We ran PBEsol ΔSCF on r2SCAN+rVV10 geometries on a surface Ni atom (bonded to 4 Si, and to Cl and Ta of the adsorbate; 0.4 Å above the adsorbate-free surface's top heavy atom) beside reacted TaCl5 (split into Cl3Ta (on Ni and Si) and 2 × Cl (on Si)) on bare, unpassivated NiSi(010) (space group No. 62, Pnma setting, b shortest) (coverage 0.89 per nm²) (remark: its lab check passed, but had no case like this; the thin slab distorts; the surface is metastable, as it has a lower form; its calibration, in a metal, may not carry over; other products may be lower) and found that its BE(Ni 2p3/2) relative to the Fermi edge with single-line experimental calibration is 852.92 eV.

We ran PBEsol ΔSCF on r2SCAN+rVV10 geometries on a surface Ni atom (bonded to H, 6 Al and 4 Ni, and to Si of the adsorbate; level with the adsorbate-free surface's top heavy atom; one of 2 alike) beside intact adsorbed Si2H6 on bare NiAl(110) (coverage 1.08 per nm²) (remark: its lab check passed, but had no case like this; partly dissociated, with a bond stretched by over 18%) and found that its BE(Ni 2p3/2) relative to the Fermi edge with single-line experimental calibration is 853.20 eV and its Ni 2p3/2 CLS relative to the substrate component is 0.33 eV.